Simulation summary

formula & case & theory & remark & result \\
\hline
amorphous mixed oxide of indium, gallium and zinc in the atomic proportions 1:1:4 & O atom (bonded to 4 Zn; 3.17 Å from the defect) at interstitial H (charge +1; as a hydroxyl; nearest metals Zn at 2.3 Å, Zn at 2.4 Å, Zn at 2.4 Å, In at 2.5 Å and Zn at 2.6 Å) & DFT (r2SCAN) & such values missed their lab check; a learned potential made the glass; includes a lasting rearrangement of the glass; the sign means little, as η is near 1 & quadrupole coupling C_Q of ¹⁷O -2.27 MHz; field-gradient asymmetry η 0.91 \\
amorphous indium-gallium oxide (3:1 In:Ga) & O atom (bonded to 2 In and 1 Ga; 2.35 Å from the defect) at an O vacancy holding one H (charge +1; as H on metal; the missing O was bonded to 3 In and 1 Ga; nearest metals Ga at 1.7 Å, In at 2.2 Å, In at 2.5 Å, Ga at 3.3 Å and In at 3.4 Å) & DFT (r2SCAN) & such values missed their lab check; a learned potential made the glass & quadrupole coupling C_Q of ¹⁷O 5.70 MHz; field-gradient asymmetry η 0.28 \\
amorphous InGaZnO4 (cooled at 3 K/ps) & O atom (bonded to 1 Ga and 3 Zn; 3.32 Å from the defect) at interstitial H (charge +1; as a hydroxyl; nearest metals Zn at 2.4 Å, In at 2.7 Å, Zn at 2.9 Å, Ga at 3.0 Å and Zn at 3.0 Å) & LAK on r2SCAN geometries & such values missed their lab check; a learned potential made the glass; includes a lasting rearrangement of the glass & quadrupole coupling C_Q of ¹⁷O 2.22 MHz \\
amorphous mixed oxide of indium, gallium and zinc in the atomic proportions 3:1:2 & O atom (bonded to 2 In and 1 Ga; 3.02 Å from the defect) at an O vacancy holding one H (charge +1; as H on metal; the missing O was bonded to 2 In and 2 Zn; nearest metals Zn at 1.8 Å, In at 2.1 Å, In at 2.5 Å, Zn at 2.6 Å and In at 3.1 Å) & LAK on r2SCAN geometries & such values missed their lab check; a learned potential made the glass & quadrupole coupling C_Q of ¹⁷O 4.23 MHz \\
amorphous mixed oxide of indium, gallium and zinc in the atomic proportions 1:2:1 & O atom (bonded to 2 Ga and 1 Zn; 3.07 Å from the defect) at interstitial H (charge +1; as a hydroxyl; nearest metals Zn at 2.4 Å, Zn at 2.5 Å, Zn at 2.7 Å, Ga at 3.1 Å and Ga at 3.1 Å) & HSE06 on r2SCAN geometries & such values missed their lab check; a learned potential made the glass & quadrupole coupling C_Q of ¹⁷O 4.37 MHz \\
amorphous indium-gallium oxide (1:1 In:Ga) & O atom (bonded to 2 In and 1 Ga; 3.49 Å from the defect) at interstitial H (charge -1; as H on metal; nearest metals Ga at 1.7 Å, Ga at 2.2 Å, In at 2.3 Å, In at 2.9 Å and Ga at 3.1 Å) & DFT (r2SCAN) & such values missed their lab check; a learned potential made the glass; usually not the lowest form at this charge; includes a lasting rearrangement of the glass & quadrupole coupling C_Q of ¹⁷O 4.20 MHz; field-gradient asymmetry η 0.15 \\
amorphous In-Ga-Zn oxide (In:Ga:Zn = 5:1:6) & O atom (bonded to 4 In and 1 Ga; to 3 In and 1 Ga without the defect; 3.53 Å from the defect) at interstitial H (charge -1; as a hydroxyl; nearest metals Zn at 2.3 Å, In at 2.6 Å, In at 2.8 Å, Zn at 2.9 Å and In at 2.9 Å) & HSE06 on r2SCAN geometries & such values missed their lab check; a learned potential made the glass; it may ionize in a larger cell; metals trap two of the electrons, and in HSE06 such forms are almost never as stable as charge +1; the sign means little, as η is near 1 & quadrupole coupling C_Q of ¹⁷O 2.90 MHz \\
amorphous In-Ga-Zn oxide (In:Ga:Zn = 4:2:3) & O atom (bonded to 1 In and 2 Ga; 2.86 Å from the defect) at an O vacancy holding one H (charge +1; as H on metal; the missing O was bonded to 1 In, 1 Ga and 2 Zn; nearest metals Zn at 1.9 Å, Zn at 2.0 Å, Ga at 2.9 Å, Ga at 3.0 Å and In at 3.7 Å) & HSE06 on r2SCAN geometries & such values missed their lab check; a learned potential made the glass; includes a lasting rearrangement of the glass & quadrupole coupling C_Q of ¹⁷O 4.93 MHz \\
amorphous mixed oxide of indium, gallium and zinc in the atomic proportions 4:1:1 & O atom (bonded to 3 In and 1 Ga at 1.90 to 2.30 Å), defect-free, quenched sample 4 & DFT (r2SCAN) & such values missed their lab check; a learned potential made the glass & quadrupole coupling C_Q of ¹⁷O 2.02 MHz; field-gradient asymmetry η 0.61 \\
amorphous In-Ga-Zn oxide (In:Ga:Zn = 2:1:2) & O atom (bonded to 1 In, 1 Ga and 1 Zn; 2.60 Å from the defect) at interstitial H (charge -1; as a hydroxyl; nearest metals Zn at 2.6 Å, In at 2.7 Å, In at 2.7 Å, Zn at 2.9 Å and In at 2.9 Å) & HSE06 on r2SCAN geometries & such values missed their lab check; a learned potential made the glass; it may ionize in a larger cell; metals trap two of the electrons, and in HSE06 such forms are almost never as stable as charge +1 & quadrupole coupling C_Q of ¹⁷O 4.94 MHz \\
amorphous mixed oxide of indium, gallium and zinc in the atomic proportions 2:1:1 & O atom (of a hydroxyl; neighbours Ga at 2.02 Å (which has 3 O), In at 2.19 Å (5 O), In at 2.29 Å (7 O); H at 1.043 Å; 1.04 Å from the defect) at interstitial H (charge -1; as a hydroxyl; nearest metals Ga at 2.4 Å, In at 2.7 Å, In at 2.7 Å, In at 2.8 Å and In at 2.8 Å) & HSE06 on r2SCAN geometries & such values missed their lab check; a learned potential made the glass; metals trap two of the electrons, and in HSE06 such forms are almost never as stable as charge +1 & quadrupole coupling C_Q of ¹⁷O 3.15 MHz; field-gradient asymmetry η 0.60 \\
amorphous In-Ga-Zn oxide (In:Ga:Zn = 2:2:1) & O atom (bonded to 3 In and 1 Zn at 1.94 to 2.29 Å), defect-free, quenched sample 1 & DFT (r2SCAN) & such values missed their lab check; a learned potential made the glass & quadrupole coupling C_Q of ¹⁷O -2.59 MHz; field-gradient asymmetry η 0.65 \\
amorphous indium-gallium oxide (1:2 In:Ga) & O atom (bonded to 2 In and 2 Ga; 3.66 Å from the defect) at an O vacancy (charge +2; the missing O was bonded to 1 In and 2 Ga; nearest metals Ga at 2.1 Å, In at 2.1 Å, Ga at 2.2 Å, Ga at 2.6 Å and Ga at 3.4 Å) & DFT (r2SCAN) & such values missed their lab check; a learned potential made the glass; includes a lasting rearrangement of the glass & quadrupole coupling C_Q of ¹⁷O -1.37 MHz; field-gradient asymmetry η 0.85 \\
amorphous indium-zinc oxide (1:3 In:Zn) & O atom (bonded to 2 In and 2 Zn; 2.89 Å from the defect) at an O vacancy (charge 0; the missing O was bonded to 1 In and 3 Zn; nearest metals Zn at 1.7 Å, Zn at 1.8 Å, In at 2.0 Å, Zn at 2.4 Å and In at 3.3 Å) & LAK on r2SCAN geometries & such values missed their lab check; a learned potential made the glass & quadrupole coupling C_Q of ¹⁷O -1.61 MHz \\
amorphous gallium-zinc oxide (1:5 Ga:Zn) & O atom (bonded to 1 Ga and 2 Zn at 1.83 to 1.98 Å) (the lower in coupling of 2 such), defect-free, quenched sample 2 & LAK on r2SCAN geometries & such values missed their lab check; a learned potential made the glass & quadrupole coupling C_Q of ¹⁷O -4.05 MHz \\
amorphous mixed oxide of indium, gallium and zinc in the atomic proportions 1:4:1 & O atom (bonded to 2 Ga and 1 Zn at 1.88 to 1.91 Å), defect-free, quenched sample 2 & DFT (r2SCAN) & such values missed their lab check; a learned potential made the glass & quadrupole coupling C_Q of ¹⁷O 6.19 MHz; field-gradient asymmetry η 0.34 \\